DFT results

- thermal atomic layer deposition of molybdenum on Mo(110) from bis(cyclopentadienyl)molybdenum dihydride with CH3CH2OH as the co-reactant, doses: 10 Pa for 2 s then 100 Pa for 10 s, with 5 s purges: a mean-field microkinetic model on optB88-vdW//rev-vdW-DF2 (worse than guessing on published processes) (remark: this model missed its lab check; the model has no sink for the precursor's carbon, so any that stays limits growth; no growth of Mo, with solid C favoured; that may be false, as this functional puts deposition too far uphill) net Mo growth per cycle at 100 °C 0.00 atoms/nm², net Mo growth per cycle at 200 °C 0.00 atoms/nm², net Mo growth per cycle at 300 °C 0.00 atoms/nm², net Mo growth per cycle at 400 °C 0.00 atoms/nm²
- MoF5/Si3H8 thermal ALD of MoSi2 (MoF5 dosed first) on Si-terminated t-MoSi2(112) (t = tetragonal), doses: 10 Pa for 2 s then 100 Pa for 10 s, with 5 s purges: a mean-field microkinetic model on optB88-vdW//rev-vdW-DF2 (worse than guessing on published processes) (remark: this model missed its lab check; growth from the precursor alone may be false; saturation is unsure, as dense layers rebuild the surface; self-limited growth; the amount may depend on the film's assumed reach; growth that counts as self-limited may still rise with the dose) net Mo growth per cycle at 400 °C 8.7 atoms/nm², net Si growth per cycle at 400 °C 17 atoms/nm²
- thermal ALD of Mo3Si on Si-terminated Mo3Si(110) from MoH2Cp2, then SiH4, doses: 10 Pa for 2 s then 100 Pa for 10 s, with 5 s purges: a mean-field microkinetic model on RPBE//rev-vdW-DF2 (worse than guessing on published processes) (remark: this model missed its lab check; growth from the precursor alone may be false; the model has no sink for the precursor's carbon, so any that stays limits growth; no growth of Mo3Si; that may be false, as this functional puts deposition too far uphill) net Mo growth per cycle at 100 °C 0.00 atoms/nm², net Si growth per cycle at 100 °C 0.00 atoms/nm², net Mo growth per cycle at 200 °C 0.00 atoms/nm², net Si growth per cycle at 200 °C 0.00 atoms/nm²